DFT results

Q: What does SOGGA give for orthorhombic Ti2Pt3 in Cmcm?
A: The average DOS within approximately ±0.2 eV of the Fermi level is 0.647 states/eV per atom.